Simulation summary

Compound, System, Theory, Minimum bond length r_min(Au–Cl) [Å], d_max(Au–Cl) [Å], Au–O(water) bond distance [Å]
[AuCl₃(H₂O)] (solvent: water), "square planar, singlet", B3LYP-D4/C-PCM with no outer waters, 2.274, 2.325, 2.101